Formula  Symmetry  System  Theory  Remark  Result
tetragonal (P42/nmc) HfO2 with Y on 6.25% of the cation sites, Sc on 6.25% of the cation sites and compensating vacancies on 3.12% of the O sites  -  stress-free, one quasi-random Hf28Y2Sc2O62 cell  r²SCAN+rVV10  this method missed its lab check; the tetragonal cell is distorted, and is tetragonal only on average  E − E_Pca2_1 -9.2 meV per formula unit
chlorine-terminated Si(001) 2×1 surface  -  band of the Ge-Si stretch of Si bonded to three Cl and Ge (mixed with the skeletal bend at Si bonded to three Cl and Ge; symmetric Si-Cl stretch of Cl bonded to Si; one mode per cell) at the reacting site after the step SiCl2(g) + Cl* → SiCl3* (at a surface Ge atom next to Si), computational cell 2.4 nm² in area  PBEsol  the product may have lower forms  average length of the stretching bonds 2.396 Å
gaseous TiHF⁻  -  doublet, anion of: fluorohydridotitanium  ωB97X-D3(BJ)  a ground state's spin is unsure  interatomic distance d(Ti-H) 1.821 Å; interatomic distance d(Ti-F) 1.851 Å; ∠F–Ti–H 127 °
tetragonal (P42/nmc) phase of HfO₂ doped with Ba on 6.25% of cation sites, with 3.12% of the O sites vacant for charge compensation  -  in-plane lattice fixed to the polar phase's (001) plane at 0% biaxial strain, most stable orientation of this phase, one Hf₃₀Ba₂O₆₂ special quasirandom structure  r²SCAN+rVV10  this method missed its lab check; the tetragonal cell is distorted, and is tetragonal only on average  average clamped static dielectric constant 25.6; static permittivity normal to the film at fixed strain, with its fourfold axis in the film's plane 28.9; lowest principal clamped static permittivity ε^S 21.6; intermediate principal clamped static permittivity ε^S 26.2; ε_max^S (static, largest principal value) 29.0
Ga-Zn-O in the amorphous phase (Ga:Zn at. ratio 1:1)  -  Zn atom (neighbours O at 1.90, 1.94, 2.02 and 2.15 Å; nearest metal Ga at 3.05 Å; 6.2 Å from the defect) at an O vacancy holding one H (charge 0; as H on metal; the missing O was bonded to 1 Ga and 3 Zn; nearest metals Zn at 1.7 Å, Zn at 2.0 Å, Ga at 2.2 Å, Zn at 2.3 Å and Ga at 3.3 Å)  LAK on r²SCAN geometries  not checked against measurements; a learned potential made the glass; the isotropic part lacks core polarization; this form is never the stable one in HSE06  a_iso(⁶⁷Zn) 18.5 MHz; smallest-magnitude principal component of the zinc-67 hyperfine interaction 17.6 MHz; principal ⁶⁷Zn HFCC (middle in magnitude) 17.9 MHz; ⁶⁷Zn hyperfine tensor eigenvalue of greatest magnitude 20.0 MHz
α-Al₂O₃  -  nearest-neighbor Ge_Al–C_O pair, charge -1, atom: C with 1 Ge at 1.78 Å and 3 Al at 1.86 to 1.93 Å, part of the defect  r²SCAN ΔSCF  such values missed their lab check  initial-state contribution to the C 1s core-level shift relative to substitutional C on the Al site in charge state +1 -11.70 eV
Cl-terminated Si(001)-(2×1) except at the reaction site  -  reaction GeCl2(g) → GeCl2* (addition to dangling bonds; the Ge atom bridges the two sites) at the two atoms of one dimer (bare Ge and bare Ge), slab model with a 2.36 nm² lateral cell  RPBE//r²SCAN+rVV10  not checked against measurements; one of the step's bonds has already formed  pre-reaction adsorption energy, negative when bound 0.02 eV
Al3Ni  Pnma  -  RPBE  not checked against measurements  Fermi surface area (both spin channels included) 20.2 Å⁻²; average Fermi velocity 7.29 ×10⁵ m/s; density of states at the Fermi level 0.300 states/(eV atom)
β-Si₃N₄  -  nearest-neighbor Hᵢ–V_N pair, charge +1, spin 1/2, on the N site with 3 Si at a mean 1.73 Å, about Cs symmetry, nucleus: Si with 3 N at 1.69 to 1.71 Å, 3.1 Å from the atom with the most spin  HSE06  this charge is never the stable one  net unpaired spin inside the atomic Voronoi polyhedron 0.160 electrons; spin-up minus spin-down s occupation in the atom's PAW sphere 0.024 electrons; p-orbital spin population in the atom's PAW sphere 0.052 electrons; d-projected spin magnetization within the atom's PAW sphere 0.010 electrons
α-quartz SiO₂  P3₂21, #154  nearest-neighbor V_Si–V_O pair, charge 0, atom: O with 1 O at 1.49 Å and 1 Si at 1.70 Å, 1.3 Å from the defect  r²SCAN ΔSCF  such values missed their lab check; the pair came apart as it relaxed; less sure, as charge may have moved towards the hole  O 1s binding energy shift with respect to the pristine bulk 1.00 eV; screening contribution to the O 1s binding-energy shift with respect to the pristine crystal -0.64 eV
wurtzite GaN with 8.33% Mg and 8.33% Si on the cation sublattice  -  (0001) growth plane, -2% biaxial strain, disorder represented by a single quasi-random Ga₄₀Mg₄Si₄N₄₈ supercell  r²SCAN+rVV10  not checked against measurements  cell length a 3.106 Å; unit-cell edge c 5.212 Å
pair of neutral Cl and Cd atoms in vacuum  -  lowest-energy electronic solution found, head-on encounter, energy as ECM  scalar-relativistic MP2  not checked against measurements  r_min at 1 eV 1.838 Å; r_min at 3 eV 1.741 Å; r_min at 10 eV 1.558 Å; r_min at 30 eV 1.326 Å; r_min at 100 eV 1.041 Å; r_min at 300 eV 0.807 Å
bare (110)-oriented tungsten surface  -  surface W atom (bonded to H and 10 W, and to C of the adsorbate; level with the adsorbate-free surface's top heavy atom) beside intact adsorbed MeCHO, surface coverage 0.88 nm⁻²  r²SCAN on r²SCAN+rVV10 geometries  -  net Bader charge of the tungsten atom in the ground state 0.14 e; Bader charge of W with the core hole (hole charge included) -0.43 e
wurtzite GaN  -  Na_Ga, spin state with total moment 1 μB for defect charge -1 and 0 μB for defect charge -2  r2SCAN  this method missed its lab check  (-/2-) CTL above the VBM 0.84 eV; (-/2-) CTL below the CBM 1.53 eV
amorphous TiO₂ film surface with an areal OH density of 4.1/nm²  -  MoCl5 adsorbed on a full inhibitor layer of butylphosphonic acid (bound by BuPO3H2 + OH* → PC4H10O3* + H2O; 3.4 per nm²), 1.46 nm² of surface per supercell  r²SCAN+rVV10  one patch of a glass that a learned potential made  shortest distance from the molecule's Cl to an inhibitor's H 2.58 Å; height of the precursor's Mo relative to the undisturbed layer's topmost non-H atom -0.5 Å; q_Bader of the adsorbed molecule 0.00 e
In-Ga-O in the amorphous phase (In:Ga at. ratio 3:1)  -  O atom (of a hydroxyl; neighbours In at 2.08 Å (which has 6 O), In at 2.17 Å (6 O), In at 2.18 Å (6 O); H at 1.058 Å; 1.06 Å from the defect) at interstitial H (charge -1; as a hydroxyl; nearest metals Ga at 2.5 Å, Ga at 2.5 Å, In at 2.5 Å, In at 2.6 Å and In at 2.7 Å)  LAK ΔSCF on r²SCAN geometries  a learned potential made the glass; metals trap two of the electrons, and in HSE06 such forms are almost never as stable as charge +1; without the cell's charged background, about 0.2 eV higher per unit of positive charge  O 1s core-level binding energy shift relative to the O average in the defect-free film 0.82 eV